formula & symmetry & case & measured & functional & remark & result \\
\hline
Ga2SiS & I-42d, #122 & - & - & HISS & - & calculated band gap Eg 2.3 eV \\
PuRuB4 & Cmmm, #65 & scandium-for-plutonium substitution (Sc_Pu), 1 in 4 & - & DFT (LDA) & not the ground state & density of states within about 0.4 eV of the Fermi energy 0.744 states/eV per atom; spin polarization near the Fermi level 63.51 %; total spin moment per cell 13.21 Bohr magnetons; maximum local spin moment 4.030 Bohr magnetons \\
epsilon-FeSi-type NiSi & - & carbon-for-silicon substitution (C_Si), 1 in 16 & - & HSE12 & - & density of states within about 0.4 eV of the Fermi energy 0.163 states/eV per atom \\
Zn4Si3GeO12 & R3 & - & - & DFT-PBEsol & - & ε∞ (isotropic average) 4.226; n_avg (long-wavelength limit, mean over directions) 2.056; birefringence Δn (ne − no) -0.026 \\
tetragonal AgInS2 & - & molybdenum-for-silver substitution (Mo_Ag), 1 in 8 & undoped AgInS2 (chalcopyrite, I-42d): band gap = 1.9 eV & hybrid DFT (HSE06) & doubtful: the moment doesn't fit the electron count, so bands are partly filled on this k-mesh & calculated widest DOS gap near the Fermi level EF 0.550 eV; calculated ε(lowest unoccupied) − ε(highest occupied) 0.000 eV; total spin moment per cell 1.25 Bohr magnetons; maximum local spin moment 0.624 Bohr magnetons \\
MgLa3Al2 & P4/mmm, #123 & - & - & OFR2 & - & density of states within about 0.4 eV of the Fermi energy 0.749 states/eV per atom \\
MgAg4Al2 & R-3m, #166 & tin-for-magnesium substitution (Sn_Mg), 1 in 4 & - & DFT-PBEsol & - & ΔE_sub 1.2 eV \\
Ru2Ni2Cu3 & R3m, #160 & - & - & DFT (r2SCAN) & - & density of states within about 0.4 eV of the Fermi energy 0.998 states/eV per atom \\
W7Cr6(10-11) surface & R-3m, #166 & 8.2 Å film & - & DFT-PBEsol & - & work function φ 4.6 eV \\
La2PdO2(100) surface & I4/mmm, #139 & 3.9 Å film & - & AM05 & - & electron affinity 2.0 eV \\
NaPSe3(010) surface & C2/m, #12 & 15.3 Å film & - & DFT (r2SCAN) & - & specific surface energy 0.2 J/m² \\
IrCu & P4/nmm & (101) surface, 10.1 Å film & - & TASK & - & work function φ 4.6 eV \\
Mn2AlSi & I4/mmm & (100) surface, 7.5 Å film & - & SOGGA & - & density of states within about 0.2 eV of the Fermi energy 0.677 states/eV per atom; spin polarization near the Fermi level -7.10 %; maximum local spin moment 3.126 Bohr magnetons \\
Al2O3 & Pbcn & Te substituting for Al, 12.5% Te & - & optB88-vdW & doubtful & total spin moment per cell 0.124 Bohr magnetons; maximum local spin moment 0.053 Bohr magnetons \\
chalcopyrite CuBSe2 & - & - & - & r2SCAN-L & - & calculated widest DOS gap near the Fermi level EF 1.674 eV; calculated ε(lowest unoccupied) − ε(highest occupied) 1.674 eV \\
Ba2AlTe4 & P21/m, #11 & neutral barium vacancy defect (Vac_Ba) (8-fold site), 28-atom cell & - & AM05 & doubtful: the cells may differ in a second way, such as a distortion that only some of them made, so their differences needn't come from the stated change & density of states within about 0.4 eV of the Fermi energy 0.592 states/eV per atom \\
Mg4GaSn5 & P4/mmm & (110) surface, 7.1 Å film & - & hybrid DFT (HSE06) & - & density of states within about 0.2 eV of the Fermi energy 0.408 states/eV per atom \\
MoNiAu2 & P4mm & (110) surface, 5.8 Å film & - & HSE12 & - & work function φ 4.6 eV \\
ZrNb2Mo(110) surface & P4/mmm, #123 & 6.8 Å film & - & hybrid DFT (HSE06) & - & work function φ 4.5 eV \\
Li3AlGa2O6(010) surface & Cm, #8 & 4.6 Å film & - & hybrid DFT (HSE06) & - & calculated band gap Eg 3.9 eV \\
RaRhF6 & R-3m & (11-20) surface, 7.6 Å film & - & DFT (r2SCAN) & - & nearest-neighbor distance averaged over all atoms 2.028 Å; extent of the slab's atomic coordinates along the surface normal 6.471 Å; smallest interatomic separation 1.875 Å \\
CsBH4 & F-43m & (110) surface, 12.8 Å film & - & rev-vdW-DF2 & - & electron affinity 1.6 eV \\
V5W4 & I4/mmm & - & - & rev-vdW-DF2 & - & density of states within about 0.4 eV of the Fermi energy 1.045 states/eV per atom \\
SrPb2Te3(11-20) surface & P-3m1, #164 & 11.5 Å film & - & r2SCAN+rVV10 & - & E_vac − E_VBM 4.6 eV \\